{"formula": "As_Ga close to the Al₂O₃–In₀.₅Ga₀.₅As(001) interface, In₀.₅Ga₀.₅As As-terminated", "case": "5.4 Å into the In0.5Ga0.5As from interface 2, the lower As-terminated (001) face of In0.5Ga0.5As against Al2O3, at a site bonded to 4 As", "xc": "HSE06 hybrid DFT", "remark": "one site in one model; one charge is only metastable; not converged with the cell's size; this method missed its lab check", "vertical level above valence band of In0.5Ga0.5As (charge -2 to -1) [eV]": 0.65, "relaxation energy after the vertical transition (charge -2 to -1) [eV]": 0.01, "mass-weighted displacement ΔQ between the charge states (-1/-2) [amu^½ Å]": 12.3}
{"formula": "As vacancy near the interface of pseudomorphic In₀.₅Ga₀.₅As on InP(001)", "case": "0.8 Å into the In0.5Ga0.5As from interface 1, at a site bonded to 1 Ga + 3 In", "xc": "HSE06 hybrid DFT", "remark": "one site in one model; one charge is only metastable; not converged with the cell's size; this method missed its lab check; includes rebonding", "vertical level above valence band of In0.5Ga0.5As (charge -2 to -3) [eV]": 1.31, "relaxation energy after the vertical transition (charge -2 to -3) [eV]": 0.08, "vertical level above valence band of In0.5Ga0.5As (charge -3 to -2) [eV]": 0.88, "relaxation energy after the vertical transition (charge -3 to -2) [eV]": 0.36, "mass-weighted displacement ΔQ between the charge states (-2/-3) [amu^½ Å]": 14.9}